## amorphous SiO₂ surface with an F coverage of 4.1 nm⁻², ligand transfer F* + SiCl(CH3)3 → Cl* + SiF(CH3)3, which hands Cl to a top Si atom (originally bonded to 3 O and 1 F), 1.45 nm² slab cell
transition-state theory on HSE06-D3(BJ)//r2SCAN+rVV10 results
remark: r2SCAN+rVV10 missed its lab check on barriers; one patch of a glass that a learned potential made; the surface is metastable, as it has a lower form
log10 of the rate of crossing the barrier in s⁻¹ (from the gas at 1 Torr, per free site, 150 °C): -16.7
log10 of the rate of crossing the barrier in s⁻¹ (from the gas at 1 Torr, per free site, 250 °C): -13.5
log10 of the rate of crossing the barrier in s⁻¹ (from the gas at 1 Torr, per free site, 350 °C): -11.3
log10 of the rate constant of crossing the barrier in s⁻¹ (from the adsorbed state, 150 °C): -10.4
log10 of the rate constant of crossing the barrier in s⁻¹ (from the adsorbed state, 250 °C): -6.3
log10 of the rate constant of crossing the barrier in s⁻¹ (from the adsorbed state, 350 °C): -3.4

## Si(100)-(2×1), with one F on each dimer atom, etch step (*Si)2(*SiF)SiF + NF3(g) → (*Si)(*SiF)SiF2 + *Si(NF2) (NF3 breaking the Si-Si back bond), 1.18 nm² cell
transition-state theory on HSE06-D3(BJ)//r2SCAN+rVV10 results
remark: r2SCAN+rVV10 missed its lab check on barriers; a lower path may exist; other bonds change too
log10 of the rate of crossing the barrier in s⁻¹ (from the gas at 1 Torr, per free site, 25 °C): -10.9
log10 of the rate of crossing the barrier in s⁻¹ (from the gas at 1 Torr, per free site, 250 °C): -5.1
log10 of the rate of crossing the barrier in s⁻¹ (from the gas at 1 Torr, per free site, 600 °C): -1.8
log10 of the rate constant of crossing the barrier in s⁻¹ (from the adsorbed state, 25 °C): -1.6